Computed values

With r2SCAN meta-GGA, we obtain for a neutral Zn vacancy (next to 3 S and 1 Te) in Zn5S4Te [I-4] (30-atom cell) a mean radial displacement of the defect's first coordination shell (positive outward) of -0.092 Å and a largest host-atom relaxation distance of 0.297 Å.

Calculations on a Sb dopant on a Mg site (SbMg) in CaIrO3-type magnesium metasilicate (1 in every 12 substituted) with r2SCAN meta-GGA yield a net μ_spin per cell of 1 Bohr magnetons and a largest on-site spin moment of 0.198 Bohr magnetons.

With rVV10, we obtain for Na2TcI6 [R-3] (remark: without LO-TO splitting) a maximum zone-center phonon frequency (no LO-TO splitting) of 173 cm-1.

With SG4, we obtain for a neutral N vacancy defect (VN) (next to 2 Al, 2 In and 2 Sc) in Sc4In2AlN7 [C2/m] (42-atom supercell, elemental reference states) a defect formation enthalpy ΔHf of 2.24 eV.

With r2SCAN+D3(BJ), we obtain for MgCd2Zn3O6 [P31m] an atomic volume of 13.0 A^3/atom.

Calculations on the (010) surface of Sr3Pd2Sn3 [C2/m] (11.7 Å film) with DFT (PBEsol) yield a mean nearest-neighbor separation of 2.871 Å, a geometric slab thickness excluding atomic radii of 9.372 Å and a shortest interatomic distance of 2.612 Å.

With r2SCAN meta-GGA, we obtain for a (010)-oriented SrW2O6 surface [C2/m] (d_slab = 8.8 Å) an E_vac − E_CBM of 4.18 eV.

With HSE06 hybrid DFT, we obtain for a (110)-oriented zinc polonide surface [F-43m] (d_slab = 11.1 Å) a mean nearest-neighbor separation of 2.711 Å, a geometric slab thickness excluding atomic radii of 9.382 Å and a shortest interatomic distance of 2.687 Å.

Calculations on ordered Al1.25Ga0.75NP [P1] with PET-MAD-S 1.6 (machine-learned potential) yield a polycrystalline P-wave velocity of 7.824 km s⁻¹, a polycrystalline shear wave velocity of 4.511 km s⁻¹ and a θD^el of 604.4 K.

With HSE06 hybrid DFT, we obtain for Mo3B4 [Immm] (remark: doubtful: it includes the strain energy of another functional's geometry) a formation energy from the elements of -0.45 eV/atom.

Calculations on a (11-20)-oriented ordered Ba0.5Sr0.5Cl2 surface [R-3m] (d_slab = 5.0 Å) with DFT (PBEsol) yield a computed E_gap of 4.98 eV.

Calculations on a (11-20)-oriented PtPd2Ge4 surface [R-3m] (d_slab = 3.9 Å) with r2SCAN meta-GGA yield a surface energy per unit area of 0.88 J/m².